Relaxed structures from a DFT study of an adlayer of Me-amd on Al/Cu-terminated η2-CuAl(001) (axes b < c < a)

They can include metastable forms and reference structures, such as a clean host or a free molecule. Learned potentials proposed many of the starting structures, and made any amorphous part.

A slab (Al60C16Cu55H36N8), relaxed in rev-vdW-DF2 with the first 80 atoms held:
175
Lattice="11.861 0 0 -5.7262 10.3872 0 0 0 30" pbc="T T F"
Al 3.222 1.439 6
Cu 5.719 1.651 6.026
Al -0.295 3.516 6
Cu 2.202 3.728 6.026
Al 8.048 5.594 6
Cu -1.315 5.806 6.026
Al 4.531 7.671 6
Cu 7.028 7.883 6.026
Al 1.013 9.749 6
Cu 3.511 9.961 6.026
Al 8.217 1.863 6.053
Al 4.699 3.94 6.053
Al 1.182 6.018 6.053
Al -2.335 8.095 6.053
Al 6.008 10.173 6.053
Cu 1.074 1.818 7.314
Cu 9.417 3.895 7.314
Cu 5.9 5.973 7.314
Cu 2.382 8.05 7.314
Cu -1.135 10.128 7.314
Cu 10.333 1.429 7.399
Cu 6.815 3.507 7.399
Cu 3.298 5.584 7.399
Cu -0.219 7.662 7.399
Cu -3.737 9.739 7.399
Al 5.745 1.694 8.638
Al 2.228 3.772 8.638
Al -1.29 5.849 8.638
Al 7.054 7.926 8.638
Al 3.536 10.004 8.638
Al 2.954 0.985 8.86
Al -0.563 3.063 8.86
Al 7.78 5.14 8.86
Al 4.263 7.217 8.86
Al 0.745 9.295 8.86
Al 0.163 0.276 9.083
Al 8.507 2.353 9.083
Al 4.989 4.431 9.083
Al 1.472 6.508 9.083
Al -2.046 8.586 9.083
Cu 7.436 0.541 10.321
Cu 3.919 2.618 10.321
Cu 0.401 4.696 10.321
Cu -3.116 6.773 10.321
Cu 5.227 8.851 10.321
Cu 4.834 0.152 10.406
Cu 1.317 2.229 10.406
Cu -2.201 4.307 10.406
Cu 6.143 6.384 10.406
Cu 2.625 8.462 10.406
Al 9.552 0.107 11.668
Cu 0.189 0.319 11.694
Al 2.686 0.531 11.72
Al 6.035 2.185 11.668
Cu 8.532 2.397 11.694
Al -0.832 2.608 11.72
Al 2.517 4.262 11.668
Cu 5.015 4.474 11.694
Al 7.512 4.686 11.72
Al -1 6.34 11.668
Cu 1.497 6.551 11.694
Al 3.995 6.763 11.72
Al -4.518 8.417 11.668
Cu -2.02 8.629 11.694
Al 0.477 8.841 11.72
Cu 7.404 0.486 12.982
Cu 3.886 2.564 12.982
Cu 0.369 4.641 12.982
Cu -3.148 6.718 12.982
Cu 5.195 8.796 12.982
Cu 4.802 0.097 13.067
Cu 1.284 2.175 13.067
Cu -2.233 4.252 13.067
Cu 6.111 6.33 13.067
Cu 2.593 8.407 13.067
Al 0.214 0.362 14.305
Al 8.557 2.44 14.305
Al 5.04 4.517 14.305
Al 1.523 6.595 14.305
Al -1.995 8.672 14.305
Al -1.244 5.951 14.486
Al 5.766 1.744 14.563
Al 2.253 3.801 14.582
Al 7.069 7.954 14.569
Al 3.558 10.033 14.572
Al 2.966 1.021 14.7
Al -0.583 3.093 14.708
Al 7.81 5.139 14.687
Al 4.279 7.241 14.707
Al 0.76 9.31 14.683
Cu -3.842 9.619 16.008
Cu 7.665 0.964 16.112
Cu 10.282 1.239 16.077
Cu 4.142 3.074 16.136
Cu 6.743 3.349 16.078
Cu 0.64 5.086 16.062
Cu 3.235 5.46 16.077
Cu -2.871 7.19 16.131
Cu -0.291 7.52 16.063
Cu 5.447 9.229 16.138
Al -1.61 9.462 16.991
Al -1.574 5.234 17.101
Cu 7.838 5.259 17.141
Cu 0.829 9.471 17.138
Cu 2.893 1.266 17.166
Cu -0.345 3.058 17.169
Cu 4.333 7.361 17.2
Al 8.872 2.771 17.433
Al 1.82 7.076 17.401
Al 0.487 0.646 17.513
Al 5.528 1.536 17.508
Al 5.352 4.931 17.478
Al 6.859 7.616 17.484
Al 3.315 9.779 17.529
Al 2.061 3.67 17.555
H -3.019 6.625 19.152
N 1.267 6.583 19.236
N -4.377 8.206 19.261
H 0.719 8.594 19.328
N 5.52 2.045 19.413
N 8.788 2.325 19.355
N 2.021 4.361 19.399
N 5.291 4.403 19.399
N -5.26 10.384 19.387
N 3.35 10.366 19.434
H 8.233 4.337 19.508
H 5.133 0.007 19.628
H 4.782 6.421 19.571
H -0.251 1.938 19.734
H 3.485 8.292 19.651
H 2.982 2.55 19.816
C 1.427 5.448 19.921
C -3.457 7.279 19.922
H -0.55 7.497 19.889
C 0.541 7.666 19.897
C 8.937 1.176 20.03
C 5.482 3.237 20.036
C -4.721 9.298 19.957
C 8.713 3.567 20.132
C 5.085 5.592 20.232
C 5.447 0.85 20.261
C 0.074 1.055 20.31
C 3.523 9.189 20.291
C 2.466 3.357 20.358
H -2.138 3.947 20.389
H -2.63 7.81 20.422
H 6.417 0.572 20.708
H 7.911 6.625 20.667
H 6 5.916 20.759
H 4.506 9.176 20.798
H 1.642 2.905 20.919
H 0.872 7.834 20.935
H 11.115 0.737 20.961
H 0.905 1.35 20.964
H 4.285 5.453 20.981
H 2.73 9.087 21.049
H 4.699 0.952 21.067
H 8.129 3.472 21.055
H 3.152 3.796 21.095
C 0.88 5.391 21.336
H -0.121 5.845 21.368
C 5.643 3.256 21.548
C -4.458 9.314 21.453
C 8.957 1.256 21.553
H 0.794 4.367 21.709
H -3.54 9.887 21.679
H 9.594 2.083 21.892
H 6.266 2.424 21.888
H 6.102 4.19 21.889
H -4.33 8.305 21.854
H 9.321 0.338 22.02
H 7.95 1.444 21.953
H 1.514 5.954 22.042
H -5.278 9.792 22.002
H 4.678 3.156 22.07

A slab (Al60C16Cu55H36N8), relaxed in rev-vdW-DF2 with the first 80 atoms held:
175
Lattice="11.861 0 0 -5.7262 10.3872 0 0 0 30" pbc="T T F"
Al 3.222 1.439 6
Cu 5.719 1.651 6.026
Al -0.295 3.516 6
Cu 2.202 3.728 6.026
Al 8.048 5.594 6
Cu -1.315 5.806 6.026
Al 4.531 7.671 6
Cu 7.028 7.883 6.026
Al 1.013 9.749 6
Cu 3.511 9.961 6.026
Al 8.217 1.863 6.053
Al 4.699 3.94 6.053
Al 1.182 6.018 6.053
Al -2.335 8.095 6.053
Al 6.008 10.173 6.053
Cu 1.074 1.818 7.314
Cu 9.417 3.895 7.314
Cu 5.9 5.973 7.314
Cu 2.382 8.05 7.314
Cu -1.135 10.128 7.314
Cu 10.333 1.429 7.399
Cu 6.815 3.507 7.399
Cu 3.298 5.584 7.399
Cu -0.219 7.662 7.399
Cu -3.737 9.739 7.399
Al 5.745 1.694 8.638
Al 2.228 3.772 8.638
Al -1.29 5.849 8.638
Al 7.054 7.926 8.638
Al 3.536 10.004 8.638
Al 2.954 0.985 8.86
Al -0.563 3.063 8.86
Al 7.78 5.14 8.86
Al 4.263 7.217 8.86
Al 0.745 9.295 8.86
Al 0.163 0.276 9.083
Al 8.507 2.353 9.083
Al 4.989 4.431 9.083
Al 1.472 6.508 9.083
Al -2.046 8.586 9.083
Cu 7.436 0.541 10.321
Cu 3.919 2.618 10.321
Cu 0.401 4.696 10.321
Cu -3.116 6.773 10.321
Cu 5.227 8.851 10.321
Cu 4.834 0.152 10.406
Cu 1.317 2.229 10.406
Cu -2.201 4.307 10.406
Cu 6.143 6.384 10.406
Cu 2.625 8.462 10.406
Al 9.552 0.107 11.668
Cu 0.189 0.319 11.694
Al 2.686 0.531 11.72
Al 6.035 2.185 11.668
Cu 8.532 2.397 11.694
Al -0.832 2.608 11.72
Al 2.517 4.262 11.668
Cu 5.015 4.474 11.694
Al 7.512 4.686 11.72
Al -1 6.34 11.668
Cu 1.497 6.551 11.694
Al 3.995 6.763 11.72
Al -4.518 8.417 11.668
Cu -2.02 8.629 11.694
Al 0.477 8.841 11.72
Cu 7.404 0.486 12.982
Cu 3.886 2.564 12.982
Cu 0.369 4.641 12.982
Cu -3.148 6.718 12.982
Cu 5.195 8.796 12.982
Cu 4.802 0.097 13.067
Cu 1.284 2.175 13.067
Cu -2.233 4.252 13.067
Cu 6.111 6.33 13.067
Cu 2.593 8.407 13.067
Al 0.214 0.362 14.305
Al 8.557 2.44 14.305
Al 5.04 4.517 14.305
Al 1.523 6.595 14.305
Al -1.995 8.672 14.305
Al 7.121 8.016 14.486
Al 5.779 1.736 14.563
Al 2.242 3.805 14.572
Al -1.272 5.876 14.569
Al 3.55 10.04 14.582
Al 2.96 1.006 14.684
Al -0.55 3.088 14.707
Al 7.765 5.165 14.687
Al 4.298 7.214 14.708
Al 0.771 9.322 14.7
Cu -0.274 7.511 16.008
Cu 7.728 0.956 16.136
Cu 10.256 1.313 16.077
Cu 4.18 3.022 16.112
Cu 6.713 3.367 16.078
Cu 0.627 5.07 16.138
Cu 3.156 5.447 16.078
Cu -2.869 7.189 16.131
Cu 5.454 9.248 16.062
Cu -3.826 9.608 16.063
Al -1.488 9.39 16.991
Cu 3.069 1.142 17.139
Cu 7.857 5.247 17.14
Al 6.652 7.38 17.1
Cu -0.469 3.192 17.2
Cu 4.153 7.405 17.17
Cu 1.021 9.376 17.166
Al 0.492 0.853 17.402
Al 5.179 4.952 17.432
Al 5.712 1.427 17.509
Al 8.771 2.912 17.477
Al 2.138 3.468 17.53
Al -1.468 5.527 17.483
Al 1.639 6.97 17.514
Al 3.527 9.808 17.554
N 0.326 0.128 19.237
H -3.292 6.789 19.153
H 2.354 0.615 19.328
N -1.253 6.357 19.26
N 6.164 1.666 19.413
N 8.34 2.601 19.398
N 2.639 3.779 19.435
N 4.831 4.662 19.354
N 1.081 6.635 19.388
N 4.151 10.105 19.398
H 6.861 5.147 19.505
H 4.565 0.344 19.63
H -1.506 3.121 19.568
H 0.761 2.89 19.654
H 3.126 6.947 19.737
H 2.1 10.071 19.814
C 1.626 0.012 19.897
C -2.509 6.714 19.923
H -3.724 9.36 19.888
C 5.39 10.108 19.921
C 7.227 2.206 20.036
C 3.754 4.236 20.03
C -0.131 6.578 19.958
C 5.955 5.197 20.131
C 9.483 2.99 20.23
C 5.153 1.025 20.262
C 1.526 3.358 20.293
C 2.196 6.801 20.312
H 5.801 6.264 20.387
H -2.441 7.69 20.431
C 3.056 10.007 20.357
H 4.442 1.74 20.711
H -2.847 5.961 20.661
H 9.329 3.948 20.757
H 1.039 4.21 20.802
H 1.614 0.382 20.935
H 3.058 9.064 20.913
H 9.744 2.221 20.979
H 1.824 2.615 21.05
H 2.316 5.926 20.959
H 2.051 7.667 20.97
H 5.604 0.417 21.067
H 8.836 0.429 21.097
H 6.155 4.639 21.053
C 5.604 9.6 21.336
H 6.482 8.94 21.366
C 7.167 2.358 21.548
C -0.245 6.804 21.456
C 3.815 4.293 21.553
H -0.193 7.883 21.691
H 4.747 9.034 21.709
H 6.138 2.5 21.889
H 7.763 3.212 21.886
H 4.231 5.25 21.892
H -1.188 6.42 21.853
H 11.52 0.039 22.042
H 4.468 3.502 21.952
H 2.836 4.165 22.021
H 0.573 6.317 22.001
H 7.549 1.466 22.07

A slab (Al60C20Cu55H45N10), relaxed in rev-vdW-DF2 with the first 80 atoms held:
190
Lattice="11.861 0 0 -5.7262 10.3872 0 0 0 30" pbc="T T F"
Al 3.222 1.439 6
Cu 5.719 1.651 6.026
Al -0.295 3.516 6
Cu 2.202 3.728 6.026
Al 8.048 5.594 6
Cu -1.315 5.806 6.026
Al 4.531 7.671 6
Cu 7.028 7.883 6.026
Al 1.013 9.749 6
Cu 3.511 9.961 6.026
Al 8.217 1.863 6.053
Al 4.699 3.94 6.053
Al 1.182 6.018 6.053
Al -2.335 8.095 6.053
Al 6.008 10.173 6.053
Cu 1.074 1.818 7.314
Cu 9.417 3.895 7.314
Cu 5.9 5.973 7.314
Cu 2.382 8.05 7.314
Cu -1.135 10.128 7.314
Cu 10.333 1.429 7.399
Cu 6.815 3.507 7.399
Cu 3.298 5.584 7.399
Cu -0.219 7.662 7.399
Cu -3.737 9.739 7.399
Al 5.745 1.694 8.638
Al 2.228 3.772 8.638
Al -1.29 5.849 8.638
Al 7.054 7.926 8.638
Al 3.536 10.004 8.638
Al 2.954 0.985 8.86
Al -0.563 3.063 8.86
Al 7.78 5.14 8.86
Al 4.263 7.217 8.86
Al 0.745 9.295 8.86
Al 0.163 0.276 9.083
Al 8.507 2.353 9.083
Al 4.989 4.431 9.083
Al 1.472 6.508 9.083
Al -2.046 8.586 9.083
Cu 7.436 0.541 10.321
Cu 3.919 2.618 10.321
Cu 0.401 4.696 10.321
Cu -3.116 6.773 10.321
Cu 5.227 8.851 10.321
Cu 4.834 0.152 10.406
Cu 1.317 2.229 10.406
Cu -2.201 4.307 10.406
Cu 6.143 6.384 10.406
Cu 2.625 8.462 10.406
Al 9.552 0.107 11.668
Cu 0.189 0.319 11.694
Al 2.686 0.531 11.72
Al 6.035 2.185 11.668
Cu 8.532 2.397 11.694
Al -0.832 2.608 11.72
Al 2.517 4.262 11.668
Cu 5.015 4.474 11.694
Al 7.512 4.686 11.72
Al -1 6.34 11.668
Cu 1.497 6.551 11.694
Al 3.995 6.763 11.72
Al -4.518 8.417 11.668
Cu -2.02 8.629 11.694
Al 0.477 8.841 11.72
Cu 7.404 0.486 12.982
Cu 3.886 2.564 12.982
Cu 0.369 4.641 12.982
Cu -3.148 6.718 12.982
Cu 5.195 8.796 12.982
Cu 4.802 0.097 13.067
Cu 1.284 2.175 13.067
Cu -2.233 4.252 13.067
Cu 6.111 6.33 13.067
Cu 2.593 8.407 13.067
Al 0.214 0.362 14.305
Al 8.557 2.44 14.305
Al 5.04 4.517 14.305
Al 1.523 6.595 14.305
Al -1.995 8.672 14.305
Al 5.78 1.733 14.543
Al 3.576 10.062 14.531
Al 2.246 3.77 14.599
Al -1.262 5.887 14.559
Al 7.078 7.948 14.571
Al 2.973 0.994 14.7
Al -0.552 3.084 14.711
Al 7.78 5.154 14.665
Al 4.273 7.243 14.689
Al 0.758 9.287 14.654
Cu 6.722 3.373 16.037
Cu 3.221 5.458 16.045
Cu 7.678 0.922 16.087
Cu 10.22 1.309 16.068
Cu 4.176 2.993 16.107
Cu 0.686 5.072 16.115
Cu -2.848 7.181 16.118
Cu -0.318 7.507 16.063
Cu 5.455 9.22 16.083
Cu -3.886 9.626 16.055
Cu 7.96 5.246 17.104
Cu 0.764 9.431 17.083
Cu 2.795 1.231 17.162
Cu -0.27 3.091 17.182
Cu 4.39 7.326 17.158
Al 5.34 5.034 17.329
Al -1.808 9.252 17.318
Al 5.585 1.398 17.433
Al 8.749 2.859 17.434
Al -1.355 5.45 17.448
Al 1.738 7.018 17.448
Al 3.341 9.601 17.364
Al 6.996 7.685 17.527
Al 0.242 0.658 17.561
Al 2.299 3.656 17.617
N -2.125 8.906 19.23
N 5.964 1.837 19.337
N 8.266 2.426 19.325
N 5.138 4.754 19.261
N -0.914 5.824 19.338
N 3.579 9.917 19.279
N 11.507 0.312 19.441
H 6.896 5.872 19.397
N 1.347 6.509 19.372
N -4.362 8.21 19.425
H -0.259 9.821 19.439
H 3.971 1.217 19.499
N 2.931 4 19.479
H 8.969 5.218 19.529
H 1.783 8.869 19.45
H -1.643 3.157 19.565
H 3.38 6.947 19.61
H -0.248 8.104 19.639
H 1.54 1.109 19.749
H 7.1 4.184 19.722
H 7.38 0.18 19.764
H 0.98 3.376 19.84
H 5.526 7.623 19.802
C 6.42 5.018 19.894
C -0.824 8.995 19.88
C 2.298 9.706 19.933
C 7.115 2.137 19.967
C 4.102 4.401 20.012
C 0.205 6.165 19.994
C -3.203 8.63 19.966
C 4.635 10.276 20.004
C -2.128 5.717 20.139
C 4.789 1.545 20.165
C 9.41 2.731 20.184
C 2.495 6.762 20.241
C 0.672 0.797 20.349
C 1.889 3.614 20.415
H -2.525 6.699 20.397
C 6.418 7.941 20.367
H 9.821 1.844 20.667
H 4.426 2.413 20.711
H 4.97 0.75 20.898
H 0.319 1.668 20.927
H 2.695 5.918 20.894
H 2.356 7.627 20.898
H 6.156 8.821 20.946
H 2.174 2.722 21
H 9.16 3.446 20.975
H 6.367 5.225 20.968
H -0.85 9.12 20.97
H 2.353 9.519 21.012
H 1.022 0.046 21.067
H 1.628 4.402 21.133
H -1.993 5.15 21.068
H 6.675 7.151 21.089
C 7.141 2.164 21.487
C 4.272 4.489 21.535
C 0.116 6.231 21.514
C -3.081 8.79 21.485
C 4.516 10.157 21.529
H -2.629 9.762 21.727
H 4.514 5.523 21.829
H -0.651 6.96 21.81
H 4.251 9.123 21.801
H 9.451 0.41 21.938
H 7.971 1.562 21.876
H 6.221 1.786 21.936
H 7.302 3.189 21.853
H 5.099 3.862 21.888
H -0.191 5.263 21.938
H -2.439 8.013 21.926
H 1.051 6.528 21.992
H -4.04 8.726 22.001
H 11.162 0.034 22.055
H 3.378 4.185 22.085

A slab (Al60C20Cu55H45N10), relaxed in rev-vdW-DF2 with the first 80 atoms held:
190
Lattice="11.861 0 0 -5.7262 10.3872 0 0 0 30" pbc="T T F"
Al 3.222 1.439 6
Cu 5.719 1.651 6.026
Al -0.295 3.516 6
Cu 2.202 3.728 6.026
Al 8.048 5.594 6
Cu -1.315 5.806 6.026
Al 4.531 7.671 6
Cu 7.028 7.883 6.026
Al 1.013 9.749 6
Cu 3.511 9.961 6.026
Al 8.217 1.863 6.053
Al 4.699 3.94 6.053
Al 1.182 6.018 6.053
Al -2.335 8.095 6.053
Al 6.008 10.173 6.053
Cu 1.074 1.818 7.314
Cu 9.417 3.895 7.314
Cu 5.9 5.973 7.314
Cu 2.382 8.05 7.314
Cu -1.135 10.128 7.314
Cu 10.333 1.429 7.399
Cu 6.815 3.507 7.399
Cu 3.298 5.584 7.399
Cu -0.219 7.662 7.399
Cu -3.737 9.739 7.399
Al 5.745 1.694 8.638
Al 2.228 3.772 8.638
Al -1.29 5.849 8.638
Al 7.054 7.926 8.638
Al 3.536 10.004 8.638
Al 2.954 0.985 8.86
Al -0.563 3.063 8.86
Al 7.78 5.14 8.86
Al 4.263 7.217 8.86
Al 0.745 9.295 8.86
Al 0.163 0.276 9.083
Al 8.507 2.353 9.083
Al 4.989 4.431 9.083
Al 1.472 6.508 9.083
Al -2.046 8.586 9.083
Cu 7.436 0.541 10.321
Cu 3.919 2.618 10.321
Cu 0.401 4.696 10.321
Cu -3.116 6.773 10.321
Cu 5.227 8.851 10.321
Cu 4.834 0.152 10.406
Cu 1.317 2.229 10.406
Cu -2.201 4.307 10.406
Cu 6.143 6.384 10.406
Cu 2.625 8.462 10.406
Al 9.552 0.107 11.668
Cu 0.189 0.319 11.694
Al 2.686 0.531 11.72
Al 6.035 2.185 11.668
Cu 8.532 2.397 11.694
Al -0.832 2.608 11.72
Al 2.517 4.262 11.668
Cu 5.015 4.474 11.694
Al 7.512 4.686 11.72
Al -1 6.34 11.668
Cu 1.497 6.551 11.694
Al 3.995 6.763 11.72
Al -4.518 8.417 11.668
Cu -2.02 8.629 11.694
Al 0.477 8.841 11.72
Cu 7.404 0.486 12.982
Cu 3.886 2.564 12.982
Cu 0.369 4.641 12.982
Cu -3.148 6.718 12.982
Cu 5.195 8.796 12.982
Cu 4.802 0.097 13.067
Cu 1.284 2.175 13.067
Cu -2.233 4.252 13.067
Cu 6.111 6.33 13.067
Cu 2.593 8.407 13.067
Al 0.214 0.362 14.305
Al 8.557 2.44 14.305
Al 5.04 4.517 14.305
Al 1.523 6.595 14.305
Al -1.995 8.672 14.305
Al -1.245 5.908 14.541
Al 5.76 1.692 14.642
Al 2.274 3.804 14.59
Al 7.079 7.957 14.562
Al 3.528 10.019 14.599
Al 2.961 1.011 14.687
Al -0.531 3.092 14.671
Al 7.783 5.153 14.66
Al 4.283 7.232 14.715
Al 0.757 9.311 14.702
Cu 10.273 1.296 15.99
Cu -3.824 9.603 16.038
Cu 6.698 3.397 16.066
Cu 0.693 5.121 16.103
Cu 3.204 5.471 16.094
Cu -2.863 7.181 16.089
Cu -0.313 7.548 16.072
Cu 5.476 9.222 16.108
Cu 7.684 1 16.218
Cu 4.208 3.03 16.17
Al 9.078 3.263 16.842
Cu 3.083 1.103 17.14
Cu -0.316 3.198 17.115
Cu 7.778 5.359 17.101
Cu 4.23 7.418 17.205
Cu 0.898 9.431 17.18
Al 0.491 0.869 17.268
Al -1.388 5.581 17.413
Al -1.795 9.107 17.434
Al 5.25 5.052 17.476
Al 6.93 7.664 17.515
Al 2.215 3.533 17.57
Al 1.637 7.002 17.559
Al 3.496 9.805 17.561
Al 5.511 1.328 17.768
H 8.197 1.736 18.842
H 7.471 3.345 18.864
N 0.147 0.643 19.151
N -1.11 5.696 19.327
N -2.157 8.583 19.309
N 9.744 0.046 19.364
C 7.537 2.398 19.425
N 4.918 4.679 19.384
H 8.881 4.793 19.354
N 1.047 6.634 19.45
N 7.404 8.043 19.39
H -0.093 8.927 19.379
H -3.624 10.372 19.391
N 2.662 3.98 19.451
N 6.21 1.822 19.564
H 6.858 5.43 19.588
H 1.955 1.673 19.671
H 0.628 3.558 19.748
H 5.352 7.726 19.682
C 1.434 0.728 19.833
H 2.954 7.426 19.775
H 2.075 9.813 19.821
C 10.886 0.552 19.863
C -0.073 6.167 20.027
C -3.275 8.312 19.987
C 3.808 4.337 20.053
C -2.206 5.091 20.074
C -0.959 8.985 20.058
C 6.08 4.977 20.219
C 1.531 3.759 20.35
C 6.231 8.05 20.265
C 2.977 10.157 20.349
H 8.043 2.623 20.372
C 2.078 7.111 20.364
H -1.067 10.028 20.384
H -1.889 4.178 20.615
H 6.02 9.056 20.649
H 6.492 4.077 20.692
C 5.639 1.738 20.801
H -2.676 5.779 20.794
H 1.362 0.529 20.909
H 8.417 0.643 20.94
N 4.349 1.523 20.924
H -0.733 8.352 20.92
H 1.695 2.909 21.028
H 1.35 4.632 20.974
H 5.844 5.681 21.022
H 1.735 7.974 20.956
H 2.409 6.334 21.064
H 6.334 7.389 21.134
H 3.301 9.371 21.054
C 10.869 1.062 21.295
H 9.997 1.721 21.427
H -0.099 1.649 21.525
C -0.23 6.131 21.545
C -3.275 8.352 21.506
C 3.877 4.43 21.57
H -1.136 6.67 21.849
H 4.762 3.907 21.942
H -0.37 5.098 21.895
H 3.979 5.481 21.887
H -3.575 7.378 21.924
H -2.309 8.631 21.926
H -4.01 9.084 21.869
H 10.773 0.257 22.041
H 7.512 2.13 21.959
C 6.482 1.782 22.074
H 3.009 4.006 22.075
H 0.615 6.561 22.087
H 2.75 1.083 22.195
C 3.838 1.234 22.247
H 6.518 0.767 22.506
H 4.266 0.312 22.697
H 6.007 2.42 22.834
H 4.008 2.039 22.992

A slab (Al60C20Cu55H45N10), relaxed in rev-vdW-DF2 with the first 80 atoms held:
190
Lattice="11.861 0 0 -5.7262 10.3872 0 0 0 30" pbc="T T F"
Al 3.222 1.439 6
Cu 5.719 1.651 6.026
Al -0.295 3.516 6
Cu 2.202 3.728 6.026
Al 8.048 5.594 6
Cu -1.315 5.806 6.026
Al 4.531 7.671 6
Cu 7.028 7.883 6.026
Al 1.013 9.749 6
Cu 3.511 9.961 6.026
Al 8.217 1.863 6.053
Al 4.699 3.94 6.053
Al 1.182 6.018 6.053
Al -2.335 8.095 6.053
Al 6.008 10.173 6.053
Cu 1.074 1.818 7.314
Cu 9.417 3.895 7.314
Cu 5.9 5.973 7.314
Cu 2.382 8.05 7.314
Cu -1.135 10.128 7.314
Cu 10.333 1.429 7.399
Cu 6.815 3.507 7.399
Cu 3.298 5.584 7.399
Cu -0.219 7.662 7.399
Cu -3.737 9.739 7.399
Al 5.745 1.694 8.638
Al 2.228 3.772 8.638
Al -1.29 5.849 8.638
Al 7.054 7.926 8.638
Al 3.536 10.004 8.638
Al 2.954 0.985 8.86
Al -0.563 3.063 8.86
Al 7.78 5.14 8.86
Al 4.263 7.217 8.86
Al 0.745 9.295 8.86
Al 0.163 0.276 9.083
Al 8.507 2.353 9.083
Al 4.989 4.431 9.083
Al 1.472 6.508 9.083
Al -2.046 8.586 9.083
Cu 7.436 0.541 10.321
Cu 3.919 2.618 10.321
Cu 0.401 4.696 10.321
Cu -3.116 6.773 10.321
Cu 5.227 8.851 10.321
Cu 4.834 0.152 10.406
Cu 1.317 2.229 10.406
Cu -2.201 4.307 10.406
Cu 6.143 6.384 10.406
Cu 2.625 8.462 10.406
Al 9.552 0.107 11.668
Cu 0.189 0.319 11.694
Al 2.686 0.531 11.72
Al 6.035 2.185 11.668
Cu 8.532 2.397 11.694
Al -0.832 2.608 11.72
Al 2.517 4.262 11.668
Cu 5.015 4.474 11.694
Al 7.512 4.686 11.72
Al -1 6.34 11.668
Cu 1.497 6.551 11.694
Al 3.995 6.763 11.72
Al -4.518 8.417 11.668
Cu -2.02 8.629 11.694
Al 0.477 8.841 11.72
Cu 7.404 0.486 12.982
Cu 3.886 2.564 12.982
Cu 0.369 4.641 12.982
Cu -3.148 6.718 12.982
Cu 5.195 8.796 12.982
Cu 4.802 0.097 13.067
Cu 1.284 2.175 13.067
Cu -2.233 4.252 13.067
Cu 6.111 6.33 13.067
Cu 2.593 8.407 13.067
Al 0.214 0.362 14.305
Al 8.557 2.44 14.305
Al 5.04 4.517 14.305
Al 1.523 6.595 14.305
Al -1.995 8.672 14.305
Al 5.775 1.744 14.549
Al -1.249 5.895 14.536
Al 2.956 0.997 14.649
Al 2.255 3.795 14.574
Al 7.08 7.952 14.556
Al 3.553 10.009 14.597
Al -0.55 3.081 14.695
Al 7.794 5.137 14.671
Al 4.277 7.23 14.706
Al 0.753 9.317 14.697
Cu -3.834 9.608 16.022
Cu 7.702 0.927 16.119
Cu 10.224 1.31 16.052
Cu 4.175 3.039 16.12
Cu 6.702 3.367 16.064
Cu 0.635 5.055 16.086
Cu 3.176 5.463 16.072
Cu -2.861 7.146 16.082
Cu -0.31 7.525 16.053
Cu 5.491 9.226 16.112
Cu 3.057 1.13 17.075
Cu 7.805 5.278 17.12
Cu -0.49 3.184 17.168
Cu 4.239 7.411 17.182
Cu 1.023 9.331 17.156
Al 0.473 0.883 17.305
Al -1.751 9.154 17.327
Al 5.613 1.308 17.405
Al 5.234 5.043 17.413
Al -1.473 5.467 17.393
Al 8.705 2.858 17.494
Al 2.149 3.539 17.546
Al 1.631 6.91 17.506
Al 6.973 7.66 17.481
Al 3.575 9.836 17.595
N 0.24 0.609 19.231
N -2.102 8.755 19.234
N 5.941 1.672 19.312
N 4.881 4.712 19.335
N -1.157 5.795 19.297
N -4.38 8.139 19.344
H 3.94 1.153 19.415
N 8.201 2.353 19.399
N 1.091 6.483 19.384
H 2.234 0.099 19.5
H 1.942 1.796 19.469
N 2.629 4.013 19.473
H 8.819 4.936 19.454
H 6.819 5.46 19.457
H -0.322 9.848 19.518
N 4.175 10.242 19.458
H 5.563 7.36 19.643
H 10.174 2.983 19.73
H 3.04 7.173 19.686
H -0.158 8.149 19.698
C 1.53 0.857 19.843
H 0.616 3.534 19.804
H 2.258 9.535 19.823
C -3.221 8.513 19.928
C -0.833 8.97 19.927
C 11.06 0.29 19.988
C 7.06 1.962 19.99
C 3.786 4.404 20.039
C -2.39 5.597 20.042
C -0.073 6.162 19.98
C 4.719 1.518 20.096
C 6.118 4.893 20.086
H -2.941 6.531 20.163
C 6.355 7.852 20.232
C 9.299 2.65 20.313
H 6.601 3.938 20.297
C 2.143 6.931 20.281
C 1.517 3.776 20.394
C 3.151 9.828 20.398
H 4.375 2.47 20.498
H 5.903 8.749 20.656
H 1.838 7.832 20.831
H 4.803 0.815 20.935
H 1.532 0.877 20.939
H 9.587 1.783 20.897
H 9.033 3.437 21.03
H 1.3 4.646 21.011
H -2.238 5.155 21.031
H 5.989 5.428 21.031
H 2.42 6.18 21.027
H 3.48 8.965 21.002
H -0.909 9.073 21.017
H 8.573 0.228 21.095
H 1.708 2.943 21.087
H 6.637 7.19 21.062
C -3.201 8.697 21.442
C 11.207 0.46 21.508
C 6.962 1.857 21.512
C -0.216 6.255 21.497
C 3.901 4.493 21.565
H -0.35 1.491 21.739
H -2.585 9.558 21.726
H 6.624 0.851 21.801
H -1.025 6.948 21.757
H -4.203 8.868 21.838
H 6.211 2.558 21.901
H 4.698 3.839 21.942
H -0.486 5.279 21.927
H 4.171 5.514 21.875
H -5.608 10.192 21.929
H 7.899 2.063 22.034
H 0.686 6.604 22.003
H -2.805 7.81 21.961
H 10.286 0.246 22.055
H 2.983 4.214 22.086
